First-principles data

Mn3Ir4Ga (Pmmm) was studied in DFT-PBEsol (remark: doubtful), where its net moment equals 0.4 μB/atom.

Within mTASK, Mo2Ir3Co3 (P-6m2) (remark: doubtful) is found to have a net moment of 0.5 μB/atom.

Pr2Hf2O5S2 (I4/mmm) was studied in DFT-r2SCAN, where its net moment equals 0.4 μB/atom.

Within DFT-PBEsol, Fe7Ga (I4/mmm) (lattice fixed to that of Fe7Sn) is found to have a net moment of 2.1 μB/atom.

TiCoNi2 (P4/mmm) was studied in DFT-r2SCAN, where its net moment equals 0.2 μB/atom.

Within DFT-HSE06, Mn2FeSn3 (Cmmm) is found to have a net moment of 1.7 μB/atom.

Within DFT-r2SCAN, MnW5 (Cmmm) (spins ferromagnetic) is found to have a net moment of 0.3 μB/atom.

Within rVV10, C14H10Cl4FeO2S7 (P-1) is found to have a net moment of 0.1 μB/atom.